{"formula": "rock-salt YBi", "sg": "Fm-3m", "xc": "DFT-PBE", "mean density of states in a window of roughly ±0.2 eV centred on E_F [states/eV per atom]": 0.150, "⟨v_F⟩ [10⁵ m/s]": 6.935, "G_Hill [GPa]": 31.03, "E_VRH [GPa]": 78.22, "elastic stiffness constant C11 [GPa]": 129.4, "elastic stiffness constant C12 [GPa]": 16.90}
{"formula": "Sr2RuSnO6", "sg": "Fm-3m", "xc": "DFT (LDA)", "mean density of states in a window of roughly ±0.2 eV centred on E_F [states/eV per atom]": 0.457, "spin polarisation of the electronic states near the Fermi level [%]": -73.62, "largest local spin magnetic moment μ_spin [Bohr magnetons]": 0.988}
{"formula": "LaIr5", "sg": "P6/mmm", "xc": "DFT-PBE", "mean density of states in a window of roughly ±0.2 eV centred on E_F [states/eV per atom]": 1.323}
{"formula": "CuAl2", "sg": "I4/mmm", "xc": "DFT (r2SCAN)", "mean density of states in a window of roughly ±0.2 eV centred on E_F [states/eV per atom]": 0.334, "⟨v_F⟩ [10⁵ m/s]": 11.77}